DFT results

| formula | space group | case | functional | remark | result |
|---|---|---|---|---|---|
| m-ZrO2 | - | Sn at the Zr position (Sn(Zr)), neutral defects at 1e20 cm⁻³ | HSE06 (partly with r2SCAN force constants) + T-matrix and Boltzmann transport | the same calculation in r2SCAN missed its lab check; the host's anharmonic force constants fit less well than usual | average inverse phonon lifetime due to defects at 1.5 THz 2.5 ns⁻¹; average inverse phonon lifetime due to defects at 2 THz 12 ns⁻¹; average inverse phonon lifetime due to defects at 3 THz 73 ns⁻¹; average inverse phonon lifetime due to defects at 6 THz 27 ns⁻¹ |
| bixbyite In2O3 | Ia-3 | N on O's site, charge -1, no free-carrier scattering, 1e20 defects/cm³ | r2SCAN + T-matrix and Boltzmann transport | this method missed its lab check on dopants that give free carriers; the defect's scattering is probably a little low | average inverse phonon lifetime due to defects at 0.5 THz 0.0032 ns⁻¹; average inverse phonon lifetime due to defects at 1 THz 0.051 ns⁻¹; average inverse phonon lifetime due to defects at 1.5 THz 0.27 ns⁻¹; average inverse phonon lifetime due to defects at 2 THz 0.93 ns⁻¹; average inverse phonon lifetime due to defects at 3 THz 5.4 ns⁻¹; average inverse phonon lifetime due to defects at 4 THz 10 ns⁻¹ |
| monoclinic HfO2 | - | F interstitial defect (F(i)), q = -1, n_def = 1 × 10²⁰ cm⁻³, no scattering by free carriers | r2SCAN + T-matrix and Boltzmann transport | this method missed its lab check on dopants that give free carriers; the defect's scattering is probably a little low; the host's anharmonic force constants fit less well than usual | average inverse phonon lifetime due to defects at 1.5 THz 16 ns⁻¹; average inverse phonon lifetime due to defects at 2 THz 74 ns⁻¹; average inverse phonon lifetime due to defects at 3 THz 56 ns⁻¹; average inverse phonon lifetime due to defects at 4 THz 56 ns⁻¹; average inverse phonon lifetime due to defects at 6 THz 90 ns⁻¹; average inverse phonon lifetime due to defects at 8 THz 96 ns⁻¹ |
| periclase (MgO) | - | Cr at the Mg position (Cr(Mg)), charge q = 0, 2S = 4, n_def = 1×10²⁰ cm⁻³ | r2SCAN + T-matrix and Boltzmann transport | this method missed its lab check; leaves out scattering by the defect's spin or reorientation | average inverse phonon lifetime due to defects at 2 THz 720 ns⁻¹; average inverse phonon lifetime due to defects at 3 THz 180 ns⁻¹; average inverse phonon lifetime due to defects at 4 THz 100 ns⁻¹; average inverse phonon lifetime due to defects at 6 THz 120 ns⁻¹; average inverse phonon lifetime due to defects at 8 THz 73 ns⁻¹; average inverse phonon lifetime due to defects at 12 THz 75 ns⁻¹ |
| ZnInGaO4 | R3m, No. 160 | Mn at the Ga position (Mn(Ga)), chemically ordered model, uncharged defects at 1E20/cm³, 4 unpaired e⁻ per defect | HSE06 (partly with r2SCAN force constants) + T-matrix and Boltzmann transport | the same calculation in r2SCAN missed its lab check; leaves out scattering by the defect's spin or reorientation; the real, disordered material conducts heat much less well | average inverse phonon lifetime due to defects at 0.5 THz 0.0025 ns⁻¹; average inverse phonon lifetime due to defects at 1 THz 0.034 ns⁻¹; average inverse phonon lifetime due to defects at 1.5 THz 0.17 ns⁻¹; average inverse phonon lifetime due to defects at 2 THz 0.53 ns⁻¹; average inverse phonon lifetime due to defects at 3 THz 12 ns⁻¹; average inverse phonon lifetime due to defects at 4 THz 7.4 ns⁻¹ |
| 3C-SiC | F-43m | I on C's site, charge +1, no free-carrier scattering, 1e20 defects/cm³ | PBEsol (partly with r2SCAN force constants) + T-matrix and Boltzmann transport | the same calculation in r2SCAN missed its lab check on dopants that give free carriers; the defect's scattering is probably a little low; from a small supercell, whose images affect the defect strongly | average inverse phonon lifetime due to defects at 2 THz 3.5 ns⁻¹; average inverse phonon lifetime due to defects at 3 THz 390 ns⁻¹; average inverse phonon lifetime due to defects at 4 THz 130 ns⁻¹; average inverse phonon lifetime due to defects at 6 THz 61 ns⁻¹; average inverse phonon lifetime due to defects at 8 THz 110 ns⁻¹; average inverse phonon lifetime due to defects at 12 THz 110 ns⁻¹ |
| wurtzite InN | - | Fe interstitial defect (Fe(i)), q = +2, S = 4/2, without phonon–carrier scattering, n_def = 1×10²⁰ cm⁻³ | PBEsol (partly with r2SCAN force constants) + T-matrix and Boltzmann transport | the same calculation in r2SCAN missed its lab check on dopants that give free carriers; the defect's scattering is probably a little low; leaves out scattering by the defect's spin or reorientation; the host's gap nearly or wholly closes in this functional | average inverse phonon lifetime due to defects at 0.5 THz 0.018 ns⁻¹; average inverse phonon lifetime due to defects at 1 THz 0.35 ns⁻¹; average inverse phonon lifetime due to defects at 1.5 THz 2.6 ns⁻¹; average inverse phonon lifetime due to defects at 2 THz 18 ns⁻¹; average inverse phonon lifetime due to defects at 3 THz 85 ns⁻¹; average inverse phonon lifetime due to defects at 4 THz 84 ns⁻¹ |
| alpha-Ge | - | Te substitutional (Te(Ge)), charge state +1, 1 unpaired electron, free-carrier scattering neglected, defect concentration 1 × 10²⁰ cm⁻³ | HSE06 (partly with r2SCAN force constants) + T-matrix and Boltzmann transport | the same calculation in r2SCAN missed its lab check on dopants that give free carriers; leaves out scattering by the defect's spin or reorientation; from a small supercell, whose images affect the defect strongly | average inverse phonon lifetime due to defects at 0.5 THz 0.061 ns⁻¹; average inverse phonon lifetime due to defects at 1 THz 1.2 ns⁻¹; average inverse phonon lifetime due to defects at 1.5 THz 15 ns⁻¹; average inverse phonon lifetime due to defects at 2 THz 77 ns⁻¹; average inverse phonon lifetime due to defects at 3 THz 38 ns⁻¹; average inverse phonon lifetime due to defects at 4 THz 23 ns⁻¹ |